When H2 adsorbed on a full inhibitor layer of acetic acid (bound by AcOH → C2H3O2* + ½ H2; 7.2 per nm²) on clean platinum (111) surface (1.67 nm² surface unit cell) is calculated with r2SCAN+rVV10 (remark: a bond of the adsorbed molecule is much longer than in the gas), the shortest distance from the molecule's H to the surface's Pt is 1.69 Å, the elongation of the molecule's most stretched H-H bond on adsorption is 22 % and the net Bader charge of the adsorbed molecule is 0.12 e.
We ran r2SCAN+rVV10 on dicarbonyl(cyclopentadienyl)(ethyl)ruthenium adsorbed on a full inhibitor layer of bis(dimethylamino)dimethylsilane (bound by SiMe2(NMe2)2 → SiC4H12N* + C2H6N*; 1.1 per nm²) on bare TiN(100) (1.78 nm² cell) (remark: not checked against measurements; its electronic state is in doubt) and found that its molecular adsorption energy (negative if bound) is -0.84 eV.
When the reaction Ru(dmbd)(CO)2* + H2 → RuH(CO)2(dmbd·H)* on OH-terminated amorphous HfO2 (6.7 groups/nm²) bearing Ru(dmbd)(CO)2* formed from Ru(dmbd)(CO)3 by CO elimination (10 Pa gas pressure, 1.19 nm² cell) is calculated with transition-state theory on ωB97M-V//r2SCAN+rVV10 (remark: not checked against measurements; one patch of a glass that a learned potential made; the precursor's own reaction is doubtful), the log10 of the rate constant of the reaction from the adsorbed state in s⁻¹ (250 °C) is -6.9.
We ran r2SCAN+rVV10 on HfCl4 adsorbed on a full inhibitor layer of (dimethylamino)dimethyl(3,3,3-trifluoropropyl)silane (bound by SiMe2(C2H4CF3)(NMe2) → SiC6H13NF3* + CH3*; 1.3 per nm²) on clean tungsten (110) surface (1.48 nm² surface unit cell) (remark: not checked against measurements; the inhibitors move aside, over an unknown barrier) and found that its molecular adsorption energy (negative if bound) is -1.91 eV.
When the reaction [C4H9S]* + Ru(tmm)(CO)3 → [C4H9S]Ru(tmm)(CO)2* + CO (Ru(tmm)(CO)3 = tricarbonyl(trimethylenemethane)ruthenium) at a full inhibitor layer of butanethiol (bound by BuSH + OH* → C4H9S* + H2O; 5.7 per nm²), less one molecule per cell, on model of the native oxide film on cobalt, wurtzite CoO(0001) with bridging OH at a surface density of 5.7 nm⁻² (10 Pa gas pressure, 1.40 nm² cell) is calculated with transition-state theory on rev-vdW-DF2//r2SCAN+rVV10 (remark: not checked against measurements; from a constrained structure, not a true saddle; this method nearly closes the oxide's gap; with estimated vibrations), the log10 of the rate constant of the reaction from the adsorbed state in s⁻¹ (250 °C) is -30.0.
We ran transition-state theory on HSE06-D3(BJ)//r2SCAN+rVV10 on the reaction O-H* + MoO2Cl2 → O-MoO2Cl* + HCl at a full inhibitor layer of pinacolborane (bound by HBpin + H* → BC6H12O2* + H2; 2.7 per nm²) on amorphous Al2O3 with 7.2×10¹⁴ OH/cm² (10 Pa gas pressure, 1.11 nm² cell) (remark: not checked against measurements; from a constrained structure, not a true saddle; one patch of a glass that a learned potential made; the slab has a lower form; with estimated vibrations) and found that its log10 of the net rate per site in s⁻¹, ignoring competing reactions (250 °C) is -4.7, its log10 of the net rate per site in s⁻¹, ignoring competing reactions (400 °C) is -3.9 and its log10 of the net rate per site in s⁻¹, ignoring competing reactions (550 °C) is -3.4.
We ran transition-state theory on r2SCAN+rVV10 (no better than guessing on published processes) on the initial uptake of bis(cyclopentadienyl)ruthenium with no inhibitor on TiN(111), with a full layer of NH in the places of the next N versus amorphous SiO2 with 4.1 OH per nm² (10 Pa precursor partial pressure) (remark: this method missed its lab check on sticking probabilities; first steps on ideal surfaces, not a film's selectivity; one patch of a glass that a learned potential made; the slab has a lower form; this approach missed its lab check on selectivity) and found that its log10 of the uptake rate on NH-covered TiN over that on SiO2 (150 °C) is -14.1, its log10 of the uptake rate on NH-covered TiN over that on SiO2 (250 °C) is -12.1 and its log10 of the uptake rate on NH-covered TiN over that on SiO2 (350 °C) is -10.7.
When (1-ethyl-1,4-cyclohexadiene)(ethylbenzene)ruthenium adsorbed on a full inhibitor layer of trimethoxy(propyl)silane (bound by Si(nPr)(OMe)3 + H* → SiC5H13O2* + CH4O; 2.8 per nm²) on amorphous SiO2 with 4.1×10¹⁴ OH/cm² (10 Pa gas pressure, 1.45 nm² cell) is calculated with transition-state theory on r2SCAN+rVV10 (remark: not checked against measurements; one patch of a glass that a learned potential made; the slab has a lower form; with estimated vibrations), the log10 of the equilibrium fractional coverage by the intact molecule, ignoring reactions (250 °C) is -9.2.
When the initial uptake of tetrakis(dimethylamido)hafnium with no inhibitor on bare W(110) versus hydroxylated rutile SnO2(110), with 4.7 terminal OH and 4.7 bridging OH per nm² (10 Pa precursor partial pressure) is calculated with transition-state theory on optB88-vdW//r2SCAN+rVV10 (no better than guessing on published processes) (remark: r2SCAN+rVV10 missed its lab check on sticking probabilities; first steps on ideal surfaces, not a film's selectivity; this approach missed its lab check on selectivity; uptake on SnO2 may be too high; uptake on W(110) may be too high), the log10 of the uptake rate on W(110) over that on SnO2 (150 °C) is 0.0, the log10 of the uptake rate on W(110) over that on SnO2 (250 °C) is 0.0 and the log10 of the uptake rate on W(110) over that on SnO2 (350 °C) is 0.0.
When the reaction C4H11O3Si* + H2O → Si(nBu)(OH)3 + OH* at a full inhibitor layer of butyltrihydroxysilane (bound by Si(nBu)(OH)3 → SiC4H11O3* + ½ H2; 5.4 per nm²) on bare Cu(111) (1.48 nm² cell) is calculated with RPBE//r2SCAN+rVV10 (remark: r2SCAN+rVV10 missed its lab check on layers' densities and losses; a higher saddle may lie on the way; a lower path may exist), the transition-state energy (relative to the separated reactants) is 0.82 eV and the largest barrier from a minimum on the path itself is -0.04 eV.
We ran transition-state theory on optB88-vdW//r2SCAN+rVV10 on tris(acetylacetonato)rhodium adsorbed on clean ruthenium (0001) surface (1.57 nm² surface unit cell) (remark: not checked against measurements; crowded by its periodic images; the adsorbed molecule has a nearly broken bond) and found that its Arrhenius activation energy of molecular desorption (250 °C) is 3.54 eV, its log10 of the rate constant of molecular desorption in s⁻¹ (150 °C) is -19.6, its log10 of the rate constant of molecular desorption in s⁻¹ (250 °C) is -11.5, its log10 of the rate constant of molecular desorption in s⁻¹ (350 °C) is -6.1 and its log10 of the rate constant of molecular desorption in s⁻¹ (450 °C) is -2.2.
When the reaction C4H12NOSi* + H2O → C4H13NOSi + OH* at a full inhibitor layer of bis(dimethylamino)dimethylsilane (bound by SiMe2(NMe2)2 + H* → SiC4H12N* + C2H7N; 2.0 per nm²) on amorphous MoO3 with 4.1 OH per nm² (a model of molybdenum's native oxide) (1.46 nm² cell) is calculated with optB88-vdW//r2SCAN+rVV10 (remark: r2SCAN+rVV10 missed its lab check on layers' densities and losses; from a constrained structure, not a true saddle; one patch of a glass that a learned potential made), the activation barrier (from the adsorbed state) is 1.42 eV and the transition-state energy (relative to the separated reactants) is 0.58 eV.